1. monoclinic gallium sesquioxide, Li dopant on a Ga site (Li_Ga), charge +1, spin 3/2, on the Ga site with 4 O at a mean 1.84 Å, about Cs symmetry, nucleus: Ga with 6 O at 1.93 to 2.06 Å, 2.03 Å from the atom with the most spin, mean of 2 alike: PBEsol on HSE06 geometries (remark: the ground state is unsure) C_Q(⁶⁹Ga) 11.3 MHz, integrated spin magnetization in the atom's Voronoi volume -0.007 electrons
2. GaN (gallium mononitride), Fe-As pair (Fe_Ga–As_N), charge +1, spin 2, about C3v symmetry, nucleus: Ga with 4 N at 1.94 to 2.00 Å, 4.66 Å from the atom with the most spin: PBEsol on HSE06 geometries (remark: may be spin-contaminated) C_Q(⁶⁹Ga) 12.2 MHz, integrated spin magnetization in the atom's Voronoi volume 0.002 electrons